DFT results

Calculations on a Zn/CdZnTe<sub>2</sub>(110) Schottky contact with r²SCAN yield an interface energy of 0.493 J m-2.
With r²SCAN, we obtain for a Co<sub>2</sub>Si/Si(100) Schottky contact an interface energy of 0.816 J m-2.
Calculations on a TiN/InGaP<sub>2</sub>(001) Schottky contact with r²SCAN yield an interface energy of 1.56 J m-2.
Calculations on a Ti/CdTe(110) Schottky contact with r²SCAN yield an interface energy of -0.147 J m-2.
Calculations on a Pd/SiGe(100) Schottky contact with r²SCAN yield an interface energy of -3.49 J m-2.
Calculations on a RhGe/AlP(001) Schottky contact with r²SCAN yield an interface energy of 1.13 J m-2.
With r²SCAN, we obtain for a ZrSi/BeTe(001) Schottky contact an interface energy of 1.14 J m-2.
With r²SCAN, we obtain for an Yb/AlSb(110) Schottky contact an interface energy of -2.69 J m-2.
With r²SCAN, we obtain for a Tl/SiGe(110) Schottky contact an interface energy of 0.849 J m-2.
With r²SCAN, we obtain for a Hf/BeTe(110) Schottky contact an interface energy of 0.379 J m-2.
Calculations on CoSi on Ge(110) with r²SCAN yield an interface energy of 1.73 J m-2.
With r²SCAN, we obtain for a PdSi/Cd<sub>2</sub>SeTe(001) Schottky contact an interface energy of 0.484 J m-2.
With r²SCAN, we obtain for NiSi2 on GaSb(110) an interface energy of 0.977 J m-2.
Calculations on a Tm/GaAs(100) Schottky contact with r²SCAN yield an interface energy of -3.65 J m-2.
With r²SCAN, we obtain for Sb on AlGaAs2(001) an interface energy of 0.701 J m-2.
Calculations on Ru2Si on InGaP2(110) with r²SCAN yield an interface energy of 0.434 J m-2.
Calculations on Al on InAs(110) with r²SCAN yield an interface energy of 0.651 J m-2.
Calculations on a Ti/AlAs(110) Schottky contact with r²SCAN yield an interface energy of -0.193 J m-2.
Calculations on an YAs/Cd<sub>2</sub>SeTe(001) Schottky contact with r²SCAN yield an interface energy of -0.286 J m-2.
With r²SCAN, we obtain for RhSi on GaAs(001) an interface energy of 1.33 J m-2.
Calculations on the Fe/Pb interface with r²SCAN yield an interfacial energy of 1.02 J m-2 and a work of separation W<sub>sep</sub> of 1.80 J m-2.
With r²SCAN, we obtain for a Pb/ZnTe(110) Schottky contact an interface energy of 0.254 J m-2.
With r²SCAN, we obtain for NiSi on Ge(110) an interface energy of 1.06 J m-2.
Calculations on a W/InP(100) Schottky contact with r²SCAN yield an interface energy of 1.39 J m-2.
Calculations on Co/Cu with r²SCAN yield an interfacial energy of 0.438 J m-2 and a work of separation W<sub>sep</sub> of 3.53 J m-2.
Calculations on a Mo/AlAs(110) Schottky contact with r²SCAN yield an interface energy of 1.40 J m-2.
With r²SCAN, we obtain for a Ta<sub>5</sub>Si<sub>3</sub>/SiGe(100) Schottky contact an interface energy of 1.47 J m-2.
Calculations on a NiSi<sub>2</sub>/Ge(110) Schottky contact with r²SCAN yield an interface energy of 0.712 J m-2.
Calculations on a HfB<sub>2</sub>/ZnSe(110) Schottky contact with r²SCAN yield an interface energy of 1.04 J m-2.
Calculations on a V<sub>3</sub>Ge/Ge(110) Schottky contact with r²SCAN yield an interface energy of 0.972 J m-2.
With r²SCAN, we obtain for a La/ZnSe(001) Schottky contact an interface energy of -4.47 J m-2.
Calculations on an Os/CdZnTe<sub>2</sub>(110) Schottky contact with r²SCAN yield an interface energy of 2.32 J m-2.